Formula, Space group, System, Functional, Remark, Result
GaBP2, P3m1, -, DFT-r2SCAN, -, hole mass (harmonic mean over directions) 0.319 m_e
In2S2Se, Imm2, -, mBJ, -, hole mass (harmonic mean over directions) 1.183 m_e
RbMgInBr6, P312, -, DFT-PBEsol, doubtful, hole mass (harmonic mean over directions) 1.558 m_e
Cs3TlCl4, I4/mmm, -, TASK, -, hole mass (harmonic mean over directions) 1.145 m_e
YAgTeSe, Cmm2, -, r2SCAN+SOC, -, hole mass (harmonic mean over directions) 0.494 m_e
Bi2In2SO5, P1, -, r2SCAN+D3(BJ), -, hole mass (harmonic mean over directions) 1.129 m_e
K4CdAs2, R-3m, at 6 GPa, LAK, -, hole mass (harmonic mean over directions) 2.266 m_e
ordered WSe0.25S0.75Te, Pm, -, optB88-vdW, -, hole mass (harmonic mean over directions) 0.698 m_e; energy of mixing from WSTe and WSeTe in the R3m structure -0.635 meV/atom
ordered ZnSn0.5Si0.5Sb1.5P0.5, P1, -, DFT-r2SCAN, -, hole mass (harmonic mean over directions) 0.132 m_e; highest zone-centre vibration of the computed cell 408.9 cm⁻¹; energy of mixing from Zn2SnSiP4 and Zn2SnSiSb4 in the I-4 structure 27.21 meV/atom
Cs2BaCl2Br2, I4/mmm, -, DFT (LDA), doubtful, hole mass (harmonic mean over directions) 3.176 m_e
Mg4ZnS4Te, I-4, -, DFT-r2SCAN, doubtful, hole mass (harmonic mean over directions) 0.799 m_e
CuMg2As2O8, P-1, -, r2SCAN+rVV10, doubtful, hole mass (harmonic mean over directions) 3.324 m_e
Fr2KYI6, Fm-3m, -, MS1, doubtful, hole mass (harmonic mean over directions) 1.472 m_e
Cs2NaScH6, Fm-3m, -, DFT (LDA), -, hole mass (harmonic mean over directions) 0.862 m_e; shear modulus (Hill average) 16.94 GPa; Young's modulus (Hill average) 41.13 GPa; elastic constant C11 39.86 GPa; elastic constant C12 16.03 GPa
RbAlSi, P-6m2, -, GAM, -, hole mass (harmonic mean over directions) 0.275 m_e; shear modulus (Hill average) 23.08 GPa; Young's modulus (Hill average) 56.14 GPa; elastic constant C11 105.1 GPa; elastic constant C12 29.82 GPa
Ca3PbO5, P-43m, -, DFT-r2SCAN, -, hole mass (harmonic mean over directions) 1.748 m_e
AgInSiS4, I-4, -, DFT-r2SCAN, -, hole mass (harmonic mean over directions) 1.091 m_e
Ca2SbF, Pmmn, -, DFT-PBEsol, -, hole mass (harmonic mean over directions) 0.262 m_e; shear modulus (Hill average) 25.16 GPa; Young's modulus (Hill average) 64.02 GPa; Poisson's ratio (Hill average) 0.272; longitudinal speed of sound in a polycrystal 4.654 km/s
CsRbHCl, R3m, -, MS-PBEl, doubtful, hole mass (harmonic mean over directions) 8.386 m_e
ordered Hf0.5Ti0.5Se0.75S1.25, P1, -, r2SCAN+rVV10, -, hole mass (harmonic mean over directions) 0.259 m_e; highest zone-centre vibration of the computed cell 336.5 cm⁻¹; energy of mixing from HfTiS4 and HfTiSe4 in the C2/c structure 0.915 meV/atom
Cs2SnCl4IBr, I4mm, -, DFT-PBEsol, -, hole mass (harmonic mean over directions) 1.036 m_e; shear modulus (Hill average) 5.98 GPa; Young's modulus (Hill average) 15.17 GPa; highest zone-centre vibration of the computed cell 278.8 cm⁻¹; energy of mixing from Cs2SnCl4Br2 and Cs2SnCl4I2 in the I4/mmm structure 2.485 meV/atom; Poisson's ratio (Hill average) 0.269
Ca4N2HI, R-3m, -, DFT-PBEsol, -, hole mass (harmonic mean over directions) 0.543 m_e; shear modulus (Hill average) 38.32 GPa; Young's modulus (Hill average) 93.31 GPa; elastic constant C11 131.8 GPa; elastic constant C12 36.27 GPa
Sr3Al2MoO9, P-3m1, -, r2SCAN+D3(BJ)-ATM, -, hole mass (harmonic mean over directions) 1.124 m_e
GeTiO3, P21/m, -, HLE17, -, hole mass (harmonic mean over directions) 1.637 m_e
NaCl-type sodium bromide, -, "uniaxially strained by +2% along [110], zero transverse strain", DFT-r2SCAN, -, "hole mass (harmonic mean over directions) 1.143 m_e; energy relative to the unstrained cell 1.103 meV/atom; uniaxial stress, positive in tension 0.795 GPa"
ordered ZnS0.25Se0.5Te0.25, P3m1, -, DFT-PBEsol, -, hole mass (harmonic mean over directions) 0.254 m_e; shear modulus (Hill average) 27.58 GPa; Young's modulus (Hill average) 72.10 GPa; elastic constant C11 100.9 GPa; elastic constant C12 45.90 GPa
CaAgGaSe2S, P1, -, DFT-PBEsol, -, hole mass (harmonic mean over directions) 0.985 m_e
Lu3AlC2F4, Cm, -, r2SCAN+D3(BJ), doubtful, hole mass (harmonic mean over directions) 0.999 m_e
ordered Mg0.25Hg0.25Zn0.5O, Pmm2, -, DFT (LDA), doubtful: the gap is so narrow that the bands may be inverted, hole mass (harmonic mean over directions) 1.686 m_e
Li4SrAs2, R-3m, -, DFT-r2SCAN, -, hole mass (harmonic mean over directions) 0.389 m_e
Ca2OsO6, P-3, -, EV93, doubtful, hole mass (harmonic mean over directions) 2.587 m_e
SrLa2O2F4, I4/mmm, -, DFT-PBEsol, doubtful, hole mass (harmonic mean over directions) 4.219 m_e